| Compound | Space group | Case | Method | Remark | Result |
|---|---|---|---|---|---|
| Co2PdPtGe4 | Pm | - | DFT-PBE | - | density of states within about 0.2 eV of the Fermi energy 0.335 states/eV per atom |
| BiIn2Pd2 | P3m1 | - | revPBE | - | density of states within about 0.2 eV of the Fermi energy 0.455 states/eV per atom |
| AuIn2Sn2 | Aea2 | - | PW91 | doubtful | density of states within about 0.2 eV of the Fermi energy 0.424 states/eV per atom |
| CuZrTi | I4mm | - | DFT-PBEsol | - | density of states within about 0.2 eV of the Fermi energy 0.597 states/eV per atom; mean Fermi velocity ⟨v_F⟩ 3.512 10⁵ m/s |
| MnTiCa2O6 | P4/mmm | on the lattice of Sr2TiMnO6 | DFT (LDA) | doubtful | density of states within about 0.2 eV of the Fermi energy 0.103 states/eV per atom; spin polarization ratio near the Fermi energy 89.16 % |
| NiBiO3 | R3c | - | vdW-DF-C09 | - | density of states within about 0.2 eV of the Fermi energy 0.486 states/eV per atom |
| AlNiCoRu | F-43m | - | DFT-PBEsol | - | density of states within about 0.2 eV of the Fermi energy 1.018 states/eV per atom; mean Fermi velocity ⟨v_F⟩ 1.920 10⁵ m/s; spin polarization ratio near the Fermi energy 18.45 %; shear modulus (VRH average) 73.70 GPa; Hill-averaged Young's modulus 198.6 GPa; elastic stiffness coefficient c11 246.2 GPa |
| In2NiCu2Ag3 | Amm2 | - | DFT-PBE | - | density of states within about 0.2 eV of the Fermi energy 0.365 states/eV per atom |
| BiSbGa2Te6 | Pm | - | vdW-DF-cx | - | density of states within about 0.2 eV of the Fermi energy 0.356 states/eV per atom |
| SnTaS4 | Cmmm | - | DFT-r2SCAN | - | density of states within about 0.2 eV of the Fermi energy 0.259 states/eV per atom |
| Sn2Ni2CuAg3 | P-4m2 | +1.6% uniaxial strain along [100], other dimensions held | BLYP | - | density of states within about 0.2 eV of the Fermi energy 0.457 states/eV per atom |
| Ti2NbSi2Ge | P2/m | +4.5% biaxial strain in the (001) plane | DFT-PBEsol | - | density of states within about 0.2 eV of the Fermi energy 0.597 states/eV per atom; E_strain 41.08 meV per atom; mean in-plane normal stress in the tension-positive convention 9.339 GPa |